First-principles data

## alpha-quartz SiO$_2$ (space group P3$_2$21, #154), interstitial Cu neighboring C incorporated on the O sublattice, total magnetic moment 1 μB for q = +2 and 2 μB for q = +1
HISS results
remark: may be a broken-symmetry spin state; the spin is unsure; this method missed its lab check
double donor level (+2/+1) above E$_v$: 1.60 eV
double donor level (+2/+1) below E$_c$: 7.37 eV

## free-standing pentagonal PdSe$_2$ ML with As on one Se site
r2SCAN+rVV10 results
remark: such values missed their lab check
donor level (+1/0) above E$_v$: -0.18 eV
donor ionization energy (+1/0): 1.79 eV
ε(+1/0) vs. vacuum: -5.79 eV
acceptor ionization energy (0/-1): 1.03 eV
acceptor level (0/-1) below E$_c$: 0.58 eV
ε(0/-1) vs. vacuum: -4.58 eV

## 3R-MoS$_2$ (space group R3m, #160), Ni incorporated on the Mo sublattice
HSE06 results
remark: less sure for a partly filled d or f shell; a charge may not be stable; this method missed its lab check
double acceptor level (-1/-2) above E$_v$: 1.02 eV
double acceptor level (-1/-2) below E$_c$: 0.28 eV

## an extra Y atom in amorphous SiO2 with one OH group to six Si, mean over cells' lowest sites
r²SCAN results
remark: not checked against measurements; the glass is a bond-switching model
transition level (+3/+1) above E$_v$: 1.64 eV
donor level (+1/0) above E$_v$: 5.28 eV

## 4H-SiC, vanadium incorporated on the Si sublattice neighboring Cl incorporated on the C sublattice, ground-state structure at each charge state q
r²SCAN results
remark: not checked against measurements
triple donor level (+3/+2) above E$_v$: 0.45 eV
shift per unit pressure of the (+3/+2) defect level measured from the valence band edge, E$_T$ − E$_V$: 5 meV/GPa
rate of change with pressure of E$_C$ − E$_T$ for the (+3/+2) level: -3 meV/GPa

## rhombohedral TiBaO$_3$ (space group R3m, #160), Pt incorporated on the Ba sublattice
DD-RSH-CAM results
remark: spin-orbit coupling matters here, and is left out; less sure for a partly filled d or f shell
double donor level (+2/+1) above E$_v$: 1.82 eV
double donor level (+2/+1) below E$_c$: 3.37 eV
donor level (+1/0) above E$_v$: 2.18 eV
donor ionization energy (+1/0): 3.01 eV

## MgZnO2 (space group Pmc21), Cd on Mg's site, an ordered alloy
r2SCAN with HSE06 band edges + a polaron self-interaction correction results
remark: may be too deep; the host's gap may be too narrow
donor level (+1/0) above E$_v$: 0.29 eV
donor ionization energy (+1/0): 3.58 eV

## baddeleyite (ZrO$_2$), O vacancy neighboring Ga incorporated on the Zr sublattice, ground-state structure at each charge state q
DD-r2SCAN results
remark: its two charges lie on unlike sites or axes; not checked against measurements
transition level (+1/-1) above E$_v$: 4.20 eV
shift per unit pressure of the (+1/-1) defect level measured from the valence band edge, E$_T$ − E$_V$: 12 meV/GPa
rate of change with pressure of E$_C$ − E$_T$ for the (+1/-1) level: -10 meV/GPa

## added Zn atom in a-MgSiO$_3$, most stable site in each amorphous cell, cell-averaged
DD-PBE0 on r2SCAN geometries results
remark: not checked against measurements; a learned potential made the glass
transition level (+2/0) above E$_v$: 5.27 eV

## Zn$_3$MgSe$_4$ (space group P-43m, #215), interstitial W, ordered alloy
r2SCAN with HSE06 band edges results
remark: a lower state may be missing; spin-orbit coupling matters here, and is left out; less sure for a partly filled d or f shell; the host's gap may be too narrow
double donor level (+2/+1) above E$_v$: 1.61 eV
double donor level (+2/+1) below E$_c$: 1.03 eV

## monoclinic HfO2 (space group P21/c), Ti on Hf's site next to Y on Hf's site, in its lowest form at each charge
r²SCAN results
remark: the pair may not be bound; its two charges lie on unlike sites or axes; one charge would lose its carrier to a band; not checked against measurements
triple acceptor level (-2/-3) above E$_v$: 4.67 eV
shift per unit pressure of the (-2/-3) defect level measured from the valence band edge, E$_T$ − E$_V$: 35 meV/GPa
rate of change with pressure of E$_C$ − E$_T$ for the (-2/-3) level: -30 meV/GPa

## wurtzite GaN (space group P63mc), F on N's site next to Ge on Ga's site, net spin 1 μB at charge +2 and 0 μB at charge +1
HSE06 results
remark: one charge is never the lowest (negative U); the pair isn't bound at some charges
double donor level (+2/+1) above E$_v$: 1.42 eV
double donor level (+2/+1) below E$_c$: 1.80 eV

## O-site P in free-standing BiOCl single layer
r2SCAN+rVV10 results
remark: such values missed their lab check
double donor level (+2/+1) above E$_v$: 1.75 eV
double donor level (+2/+1) below E$_c$: 1.45 eV
ε(+2/+1) vs. vacuum: -5.96 eV
double acceptor level (-1/-2) above E$_v$: 3.70 eV
double acceptor level (-1/-2) below E$_c$: -0.50 eV
ε(-1/-2) vs. vacuum: -4.01 eV

## an extra Ni atom in amorphous Y2O3, mean over cells' lowest sites
HSE06 on r2SCAN geometries results
remark: not checked against measurements; a learned potential made the glass; charge or spin leaves the guest in some cells; an electronic state is unsure
acceptor ionization energy (0/-1): 4.53 eV

## rutile GeO2 (space group P42/mnm), interstitial Ag
DD-RSH-CAM results
remark: a lower state may be missing; less sure for a partly filled d or f shell; the host's gap may be too wide; this method missed its lab check
triple donor level (+3/+2) above E$_v$: 1.31 eV
triple donor level (+3/+2) below E$_c$: 3.89 eV
double donor level (+2/+1) above E$_v$: 2.67 eV
double donor level (+2/+1) below E$_c$: 2.52 eV

## luzonite AlGa$_3$As$_4$ (space group P-43m, #215), C incorporated on the Ga sublattice, ordered alloy
DD-RSH-CAM results
remark: this method missed its lab check
donor level (+1/0) above E$_v$: 1.19 eV
donor ionization energy (+1/0): 0.71 eV
acceptor ionization energy (0/-1): 1.50 eV
acceptor level (0/-1) below E$_c$: 0.40 eV

## added Sc atom in hydrogenated amorphous silicon carbide with 42% H (SiC:H), most stable site in each amorphous cell, cell-averaged
r2SCAN+rVV10 on r2SCAN geometries results
remark: not checked against measurements; the glass is a bond-switching model; charge or spin leaves the guest in some cells
donor level (+1/0) above E$_v$: 1.34 eV

## A-La$_2$O$_3$, O vacancy neighboring Sr incorporated on the La sublattice, ground-state structure at each charge state q
HSE06 results
remark: its two charges lie on unlike sites or axes; not checked against measurements
donor level (+1/0) above E$_v$: 3.87 eV
shift per unit pressure of the (+1/0) defect level measured from the valence band edge, E$_T$ − E$_V$: 26 meV/GPa
rate of change with pressure of E$_C$ − E$_T$ for the (+1/0) level: -21 meV/GPa

## zincblende GeSi (space group F-43m, #216), Na incorporated on the Ge sublattice
DD-RSH-CAM results
remark: not converged with the cell's size
acceptor ionization energy (0/-1): 0.46 eV
acceptor level (0/-1) below E$_c$: 0.54 eV

## diamond cubic Si, interstitial vanadium neighboring substitutional Au, total magnetic moment 2 μB for q = 0 and 3 μB for q = -1
DD-r2SCAN results
acceptor ionization energy (0/-1): 0.73 eV
acceptor level (0/-1) below E$_c$: 0.42 eV

## anatase TiO$_2$, Cu incorporated on the Ti sublattice, total magnetic moment 4 μB for q = +1 and 3 μB for q = 0
DD-r2SCAN results
remark: the same atoms are lower as another defect; the host itself traps this carrier about as well
donor level (+1/0) above E$_v$: 0.99 eV
donor ionization energy (+1/0): 2.98 eV

## CdMg$_3$Te$_4$ (space group P-43m, #215), Ni incorporated on the Mg sublattice, ordered alloy
HSE06 results
remark: spin-orbit coupling matters here, and is left out; less sure for a partly filled d or f shell; the host's gap may be too narrow; this method missed its lab check
acceptor ionization energy (0/-1): 1.68 eV
acceptor level (0/-1) below E$_c$: 1.07 eV

## MgZn7Se8 (space group F-43m), Ir on Zn's site, an ordered alloy, on the 4b site with 4 Se neighbours at a mean 2.47 Å
HSE06 results
remark: spin-orbit coupling matters here, and is left out; less sure for a partly filled d or f shell; the host's gap may be too narrow
donor level (+1/0) above E$_v$: 0.69 eV
donor ionization energy (+1/0): 1.81 eV
acceptor ionization energy (0/-1): 2.31 eV
acceptor level (0/-1) below E$_c$: 0.18 eV

## one Ta atom dissolved in the fluorosilicate dielectric (SiOF) with 7% F, most stable site in each amorphous cell, cell-averaged
r2SCAN+rVV10 on r2SCAN geometries results
remark: not checked against measurements; the glass is a bond-switching model
triple donor level (+3/+2) above E$_v$: 1.40 eV
double donor level (+2/+1) above E$_v$: 1.77 eV
donor level (+1/0) above E$_v$: 3.16 eV

## Ge-I, substitutional S neighboring substitutional In, ground-state structure at each charge state q
r²SCAN results
remark: one charge would lose its carrier to a band
acceptor ionization energy (0/-1): 0.61 eV
shift per unit pressure of the (0/-1) defect level measured from the valence band edge, E$_T$ − E$_V$: -9 meV/GPa
rate of change with pressure of E$_C$ − E$_T$ for the (0/-1) level: 56 meV/GPa

## ZrHfO$_4$ (space group Pc, #7), C incorporated on the O sublattice, Hf2Zr2-coordinated O site (⟨d⟩ 2.19 Å), then after e⁻ capture a Hf2Zr2-coordinated O site (⟨d⟩ 2.19 Å), net magnetization 0 μB at charge +4, 1 μB at charge +3, charge +3 in a metastable form
HSE06 results
remark: it has rearranged away from the named sites
transition level (+4/+3) above E$_v$: 4.27 eV
transition level (+4/+3) below E$_c$: 1.35 eV

## AlGa$_7$As$_8$ (space group F-43m, #216), Ni incorporated on the Ga sublattice, ordered alloy, Wyckoff position 4a, coordinated by 4 As at an average distance of 2.46 Å
HSE06 results
remark: spin-orbit coupling matters here, and is left out; less sure for a partly filled d or f shell; a charge may not be stable; this method missed its lab check
double acceptor level (-1/-2) above E$_v$: 1.29 eV
double acceptor level (-1/-2) below E$_c$: 0.19 eV

## zircon (ZrSiO$_4$), Cd incorporated on the Si sublattice
DD-RSH-CAM results
transition level (+1/-2) above E$_v$: 2.95 eV
transition level (+1/-2) below E$_c$: 5.05 eV

## Al$_2$SbAs (space group P-4m2, #115), W incorporated on the Al sublattice, ordered alloy
HSE06 results
remark: spin-orbit coupling matters here, and is left out; less sure for a partly filled d or f shell
donor level (+1/0) above E$_v$: 0.76 eV
donor ionization energy (+1/0): 0.59 eV

## cubic In$_2$O$_3$, Ag incorporated on the In sublattice, ground-state structure at each charge state q
DD-r2SCAN results
remark: not checked against measurements
acceptor ionization energy (0/-1): 2.30 eV
shift per unit pressure of the (0/-1) defect level measured from the valence band edge, E$_T$ − E$_V$: 19 meV/GPa
rate of change with pressure of E$_C$ − E$_T$ for the (0/-1) level: 17 meV/GPa

## an extra Ag atom in amorphous GeSe2, mean over cells' lowest sites
r²SCAN results
remark: not checked against measurements; a learned potential made the glass; the guest binds to a flaw of the glass in some cells; a charge between them is left out, as it didn't stay on the guest
transition level (+1/-1) above E$_v$: 0.47 eV

## Zn$_4$SeS$_3$ (space group P-43m, #215), P incorporated on the Se sublattice, ordered alloy
DD-RSH-CAM results
remark: this method missed its lab check
donor level (+1/0) above E$_v$: 0.75 eV
donor ionization energy (+1/0): 2.96 eV
acceptor ionization energy (0/-1): 1.12 eV
acceptor level (0/-1) below E$_c$: 2.59 eV